Calculations on intermetallic MnCu4Hg5 (No. 123) (under biaxial strain of +1.2% in the (001) plane) with OFR2 yield a total magnetic moment per atom of 0.40 μB/atom.

With DFT-r2SCAN, we obtain for Bi2Te3O10 (C2/c) an E_form of -1.17 eV per atom.

Calculations on lanthanum tantalum niobium oxide (La2TaNbO8) (No. 3) (+0.75% [100]/[010] shear strain) with GW (G0W0@r2SCAN) yield a theoretical lowest direct bandgap of 5.633 eV.

With DFT (LDA), we obtain for AuInGeSe2S2 (No. 5) (uniaxially strained by -0.8% along [100]) an electron effective mass of 0.11 mₑ.

With DFT-r2SCAN, we obtain for copper tin antimonide (CuSnSb2) (No. 122) an elastic stiffness coefficient c33 of 64.45 GPa, an elastic stiffness coefficient c44 of 11.78 GPa and a Poisson's ratio νH in the Hill approximation of 0.418.

With GW (G0W0@r2SCAN), we obtain for Al3AsS3 (No. 8) a theoretical energy band gap of 2.85 eV.

Calculations on magnesium palladium oxide (MgPd4O8) (No. 166) with PBEsol+DMFT yield a highest long-lived on-site d-electron moment in the paramagnetic (PM) phase of 1.691 μB and a maximum equal-time d-shell moment of 1.770 μB.

Calculations on C6H23N3NiO7Se (No. 2) with r2SCAN+rVV10 yield an electron effective mass of 3.39 mₑ.

Calculations on cesium thallium bromide (Cs2TlBr3) (No. 71) with CAM-B3LYP yield a theoretical energy band gap of 7.45 eV.

With HSE06+D3(BJ), we obtain for AuS2TaO7 (No. 63) a photon energy at which the absorption coefficient reaches 10 μm⁻¹ of 4.738 eV, a spectral reflectance at 589 nm of 11.50 %, a real part of the complex refractive index at 589 nm of 2.026, a 589 nm extinction coefficient of 0.000, a real part of the complex refractive index at 193 nm of 2.624 and a 193 nm extinction coefficient of 0.914.

Calculations on As (arsenic) (No. 74) with HSE12 yield a theoretical energy band gap of 0.00 eV. As measured, As (amorphous) has a band gap of 1.18 eV (300 K).

With LAK, we obtain for hexagonal titanium diboride an E_form of -1.08 eV per atom. Experiment gives it a formation enthalpy of -323.8 kJ/mol (298 K).

Calculations on Tl3SeO4F (I4/mcm) with DFT-PBEsol yield a theoretical lowest direct bandgap of 2.673 eV.

With DFT-r2SCAN, we obtain for intermetallic PtAu4Ag4 (No. 139) a lattice parameter a of 8.595 Å, a lattice parameter c of 4.176 Å, a volumetric mass density of 15.23 g/cm³ and a mean NN distance of 2.836 Å.

With DFT-r2SCAN, we obtain for C26H18N4Ni (No. 36) (1.5 GPa) an electron effective mass of 2.13 mₑ.

With DFT-r2SCAN, we obtain for lanthanum gold germanide (La4Au3Ge) (No. 25) a bulk modulus B of 67 GPa.